Simulation summary

LAK on r2SCAN geometries gives a Zn atom (bonded to 4 O; 2.62 Å from the defect) at an O vacancy (charge 0; the missing O was bonded to 2 Ga and 1 Zn; nearest metals Ga at 2.1 Å, Ga at 2.4 Å, Zn at 2.6 Å, In at 3.6 Å and In at 3.6 Å) in low-density amorphous InGaZnO4 (4.75 g/cm³) (remark: such values missed their lab check; a learned potential made the glass) a quadrupole coupling C_Q of ⁶⁷Zn of 36.5 MHz.